DFT results

With DFT (r2SCAN), we obtain for Cr₂CoGa (P4mm) an E_f of -0.04 eV per atom.
With DFT (r2SCAN), we obtain for Ta₄NiH₅ (Pbcm) an E_f of -0.13 eV per atom.